{"formula": "Ni8Al2P", "sg": "I4/mmm", "case": "(001) surface, no spin", "xc": "r²SCAN", "surface formation energy [J m-2]": 2.15}